Calculated properties

Compound  Space group  Theory  Result
intermetallic BaCuZnGa2  I-4m2  DFT (r2SCAN)  energy width ΔE of the hyperbolic window 0.00 eV; ⟨ε2^inter⟩ (800–2500 nm) 27
Ti8GeSi7  P-1  DFT (r2SCAN)  elastic modulus c11 266 GPa; elastic modulus c12 78.5 GPa; elastic modulus c13 101 GPa; elastic modulus c22 287 GPa; elastic modulus c23 92.6 GPa; elastic modulus c33 280 GPa